First-principles data

We ran DFT-r2SCAN on an O atom (bonded to 3 Ga; 3.84 Å from the defect) at interstitial H (charge +1; as a hydroxyl; nearest metals Ga at 2.3 Å, Zn at 2.4 Å, Zn at 2.8 Å, Ga at 3.0 Å and Ga at 3.3 Å) in amorphous gallium-zinc oxide (5:1 Ga:Zn) (remark: such values missed their lab check; a learned potential made the glass) and found that its nuclear quadrupole coupling constant C_Q of ¹⁷O is 5.75 MHz and its quadrupolar asymmetry parameter η$_{Q}$ is 0.26. When an O atom (bonded to 2 Ga and 1 Zn; 2.82 Å from the defect) at an O vacancy (charge +2; the missing O was bonded to 2 Ga and 1 Zn; nearest metals Ga at 2.3 Å, Ga at 2.5 Å, Ga at 2.6 Å, Zn at 3.1 Å and Ga at 3.4 Å) in amorphous gallium-zinc oxide (2:1 Ga:Zn) is calculated with HSE06 on r2SCAN geometries (remark: such values missed their lab check; a learned potential made the glass), the nuclear quadrupole coupling constant C_Q of ¹⁷O is 6.51 MHz. When an O atom (bonded to 3 In; 3.96 Å from the defect) at interstitial H (charge -1; as H on metal; nearest metals Ga at 1.5 Å, In at 2.3 Å, Ga at 3.4 Å, Ga at 3.7 Å and Zn at 3.8 Å) in amorphous In-Ga-Zn oxide (In:Ga:Zn = 3:2:1) is calculated with HSE06 on r2SCAN geometries (remark: such values missed their lab check; a learned potential made the glass; usually not the lowest form at this charge; includes a lasting rearrangement of the glass), the nuclear quadrupole coupling constant C_Q of ¹⁷O is 6.71 MHz. When an O atom (bonded to 2 Ga and 1 Zn; 2.84 Å from the defect) at an O vacancy holding two H (charge +2; as one H on metal and a hydroxyl; the missing O was bonded to 1 In and 2 Ga; nearest metals Ga at 1.9 Å, In at 2.1 Å, Ga at 2.5 Å, In at 3.1 Å and Ga at 3.5 Å) in amorphous phase of In-Ga-Zn-O with 2:3:1 cation stoichiometry is calculated with HSE06 on r2SCAN geometries (remark: such values missed their lab check; a learned potential made the glass), the nuclear quadrupole coupling constant C_Q of ¹⁷O is 5.80 MHz. We ran DFT-r2SCAN on an O atom (bonded to 2 Ga and 1 Zn; 3.11 Å from the defect) at an O vacancy (charge 0; the missing O was bonded to 3 Ga and 1 Zn; nearest metals Ga at 1.4 Å, Ga at 1.8 Å, Ga at 2.4 Å, Zn at 2.5 Å and Ga at 3.7 Å) in amorphous In-Ga-Zn oxide (In:Ga:Zn = 1:4:1) (remark: such values missed their lab check; a learned potential made the glass) and found that its nuclear quadrupole coupling constant C_Q of ¹⁷O is 4.23 MHz and its quadrupolar asymmetry parameter η$_{Q}$ is 0.61. We ran DFT-r2SCAN on an O atom (bonded to 3 Ga; 3.27 Å from the defect) at interstitial H (charge +1; as a hydroxyl; nearest metals Ga at 2.5 Å, In at 2.6 Å, Ga at 2.6 Å, Ga at 2.7 Å and In at 2.8 Å) in amorphous indium-gallium oxide (1:5 In:Ga) (remark: such values missed their lab check; a learned potential made the glass) and found that its nuclear quadrupole coupling constant C_Q of ¹⁷O is 4.98 MHz and its quadrupolar asymmetry parameter η$_{Q}$ is 0.55. When an O atom (bonded to 2 Ga and 2 Zn; 3.34 Å from the defect) at an O vacancy holding one H (charge +1; as H on metal; the missing O was bonded to 2 Ga and 1 Zn; nearest metals Zn at 1.9 Å, Ga at 2.0 Å, Ga at 3.1 Å, Zn at 3.3 Å and Zn at 3.5 Å) in amorphous gallium-zinc oxide (1:1 Ga:Zn) is calculated with DFT-r2SCAN (remark: such values missed their lab check; a learned potential made the glass; the sign means little, as η is near 1), the nuclear quadrupole coupling constant C_Q of ¹⁷O is -2.57 MHz and the quadrupolar asymmetry parameter η$_{Q}$ is 0.90. When an O atom (bonded to 2 In and 1 Ga at 1.82 to 2.10 Å) in amorphous indium-gallium oxide (1:2 In:Ga) (sample 8, generated by quenching, no defect introduced) is calculated with r2SCAN with semicore states (remark: such values missed their lab check; a learned potential made the glass), the nuclear quadrupole coupling constant C_Q of ¹⁷O is 5.70 MHz. When an O atom (bonded to 1 In and 2 Zn; to 3 In and 1 Zn without the defect; 3.70 Å from the defect) at an O vacancy (charge +2; the missing O was bonded to 1 In and 3 Zn; nearest metals Zn at 1.9 Å, Zn at 2.3 Å, Zn at 2.4 Å, In at 2.5 Å and In at 3.3 Å) in amorphous indium-zinc oxide (2:1 In:Zn) is calculated with DFT-r2SCAN (remark: such values missed their lab check; a learned potential made the glass), the nuclear quadrupole coupling constant C_Q of ¹⁷O is 4.73 MHz and the quadrupolar asymmetry parameter η$_{Q}$ is 0.48. When an O atom (bonded to 2 Ga and 1 Zn; 1.73 Å from the defect) at interstitial H (charge +1; as a hydroxyl; nearest metals Zn at 2.3 Å, Zn at 2.5 Å, Ga at 2.6 Å, Zn at 2.8 Å and Ga at 2.9 Å) in amorphous gallium-zinc oxide (1:2 Ga:Zn) is calculated with HSE06 on r2SCAN geometries (remark: such values missed their lab check; a learned potential made the glass; includes a lasting rearrangement of the glass), the nuclear quadrupole coupling constant C_Q of ¹⁷O is -4.16 MHz. When an O atom (bonded to 3 In; 2.86 Å from the defect) at an O vacancy (charge +2; the missing O was bonded to 2 In and 1 Ga; nearest metals Ga at 2.0 Å, In at 2.2 Å, In at 2.6 Å, In at 3.0 Å and Ga at 3.4 Å) in amorphous indium-gallium oxide (2:1 In:Ga) is calculated with DFT-r2SCAN (remark: such values missed their lab check; a learned potential made the glass), the nuclear quadrupole coupling constant C_Q of ¹⁷O is 3.84 MHz and the quadrupolar asymmetry parameter η$_{Q}$ is 0.54.